[B2GP-PLYP-D3(BJ)//ωB97X-D3(BJ)] gaseous Cu(nacnac)(NH3), name: ammine(N,N'-dimethyl-2,4-pentanediiminato)copper (remark: not checked against measurements; the ion is at best metastable): anion vertical detachment energy (the anion is in loosely held pieces) = 0.26 eV
[r2SCAN-D4//ωB97X-D3(BJ)] gaseous Nb(OH)3, name: trihydroxoniobium (remark: not checked against measurements): anion vertical detachment energy = 0.59 eV
[ωB97M-V//ωB97X-D3(BJ)] gaseous InMe3(NMe3), name: trimethyl(trimethylamine)indium (remark: not checked against measurements; the ion is at best metastable): anion vertical detachment energy (the anion is in loosely held pieces) = 1.07 eV
[B2GP-PLYP-D3(BJ)//ωB97X-D3(BJ)] gaseous TaCl2I, name: dichloroiodotantalum (remark: not checked against measurements; probably a little low, as the bonds to iodine come out too short): anion vertical detachment energy = 1.77 eV
[CCSD(T)//ωB97X-D3(BJ)] gaseous HC3N, name: cyanoacetylene (remark: not checked against measurements): anion vertical detachment energy = 0.91 eV
[ωB97M-V//ωB97X-D3(BJ)] gaseous MnH(CO)5, name: pentacarbonylhydridomanganese (remark: not checked against measurements; far from the other functionals): anion vertical detachment energy = 1.69 eV
[ωB97M-V//ωB97X-D3(BJ)] gaseous Mn(EtCp)2, name: bis(ethylcyclopentadienyl)manganese (remark: not checked against measurements): anion vertical detachment energy = 0.53 eV
[ωB97M-V//ωB97X-D3(BJ)] gaseous Ni(O)H, name: hydridooxonickel (remark: not checked against measurements): anion vertical detachment energy = 2.77 eV
[ωB97M-V//ωB97X-D3(BJ)] gaseous Ru(acac)2(CO), name: bis(acetylacetonato)(carbonyl)ruthenium (remark: not checked against measurements; spin-contaminated): anion vertical detachment energy = 1.98 eV
[r2SCAN-D4//ωB97X-D3(BJ)] gaseous SOCl, name: chlorooxosulfur (remark: not checked against measurements; a ground state's spin is unsure): anion vertical detachment energy = 3.92 eV
[r2SCAN-D4//ωB97X-D3(BJ)] gaseous ZrCl(NMe2), name: chloro(dimethylamido)zirconium (remark: not checked against measurements): anion vertical detachment energy = 0.74 eV
[ωB97M-V//ωB97X-D3(BJ)] gaseous GaH3(NHMe2), name: (dimethylamine)trihydridogallium (remark: not checked against measurements; the ion is at best metastable): anion vertical detachment energy (the anion is in loosely held pieces) = 1.13 eV
[r2SCAN-D4//ωB97X-D3(BJ)] gaseous CrO2(OH), name: hydroxodioxochromium (remark: not checked against measurements): anion vertical detachment energy = 2.63 eV
[ωB97M-V//ωB97X-D3(BJ)] gaseous RhI3, name: rhodium triiodide (remark: not checked against measurements; unsure, as CCSD(T) disagrees; a ground state's spin is unsure; not a one-electron transition, so may not be a spectrum's first strong band; probably a little low, as the bonds to iodine come out too short): anion vertical detachment energy = 4.56 eV
[B2GP-PLYP-D3(BJ)//ωB97X-D3(BJ)] gaseous HfMe2, name: dimethylhafnium (remark: not checked against measurements): anion vertical detachment energy = 0.42 eV
[r2SCAN-D4//ωB97X-D3(BJ)] gaseous Ni(CO)3(CNMe), name: tricarbonyl(methyl isocyanide)nickel (remark: not checked against measurements; the double hybrid and the other functionals disagree; the ion is at best metastable): anion vertical detachment energy = 1.32 eV